harmonic transition-state theory on r2SCAN+rVV10//rev-vdW-DF2 run on reaction AlCpI* → AlI* + (Cp)* on Al-terminated D023-ZrAl3(110) (remark: the same calculation in rev-vdW-DF2 missed its lab check on barriers) finished: log10(kf/s⁻¹) at 200 °C = 8.7, log10(kf/s⁻¹) at 300 °C = 9.4, log10(kf/s⁻¹) at 400 °C = 9.8, log₁₀(k_−1/s⁻¹), reverse step, per site with θ = 1 for each reacting adsorbate, T = 300 °C = 10.9
r2SCAN+rVV10 run on (110) facet of ZnF2, reaction Zn* + 2 F* + en(g) → Zn vacancy + ZnF2(en)(g) (en = ethylenediamine) at a top Zn atom (originally bonded to 5 F), 1.65 nm^2 surface supercell (remark: not checked against measurements) finished: overall reaction energy per atom removed = 2.31 eV
ωB97M-V/SMD//B3LYP-D4 run on aqueous cleavage of the Si-O bond of Si-OH at a corner of the cube Si8O12, whose other corners bear H (a cluster model of SiO2) by HF, 3 added explicit waters, c(etchant) = 1 mol/L, associative path instead of the lowest path located (remark: this method missed its lab check) finished: ΔG‡(25 °C, largest rise from reactants or any earlier minimum) = 66.7 kJ/mol
DFT-r2SCAN run on diamond (space group Fd-3m) doped with 3.12 at.% substitutional boron on carbon sites (5.5×10²¹ atoms/cm³), neutral dopants on a regular lattice, r2SCAN cell of the dopant-free crystal finished: average linear lattice strain if the cell were allowed to relax = 0.322 %, ratio of linear lattice strain to dopant concentration, ε/N = 0.58 Å^3
DFT-r2SCAN run on WC (P-6m2), WC-type structure, in tension along [2-1-13], other stresses relaxed finished: minimum acoustic wave modulus ρv_min² (10% strain in tension) = 142.8 GPa, minimum acoustic wave modulus ρv_min² (12.5% strain in tension) = 48.8 GPa
DFT-r2SCAN run on a-GaZnO (Ga:Zn = 2:1), O atom (bonded to 2 Ga and 2 Zn; 3.15 Å from the defect) at an O vacancy (charge +2; the missing O was bonded to 2 Ga and 1 Zn; nearest metals Zn at 2.2 Å, Ga at 2.9 Å, Ga at 3.4 Å, Ga at 3.4 Å and Zn at 3.4 Å) (remark: not checked against measurements; a learned potential made the glass; includes a lasting rearrangement of the glass; without the cell's charged background, about 0.2 eV higher per unit of positive charge; with the core hole its sign may differ) finished: O 1s BE shift (initial state only) vs. mean O BE of the defect-free film = 0.54 eV, initial-state ΔBE(O 1s) vs. the same atom without the defect = -0.18 eV
DFT-PBEsol run on Co diffusion along the Σ5(210)[001] STGB in fcc Cu (remark: the same calculation in r2SCAN missed its lab check) finished: Em of the substitutional Co–Cu vacancy pair along [001] = 0.38 eV, Em of the substitutional Co–Cu vacancy pair along [1-20] = 0.38 eV, energy barrier for Co interstitial or interstitialcy migration along [001] = 0.60 eV, energy barrier for Co interstitial or interstitialcy migration along [1-20] = 0.93 eV
RPBE on r2SCAN geometries run on Ta2C (P-3m1), dissolved V, rich limits set by the pure elements or spontaneous vacancies, ignoring other compounds (remark: the same calculation in r2SCAN missed its lab check) finished: activation energy for Ta-vacancy-mediated diffusion at equilibrium under Ta-rich conditions, referenced to the most stable site = 8.23 eV, equilibrium Ea for Ta-vacancy-assisted diffusion from the ground-state site, C-rich = 7.24 eV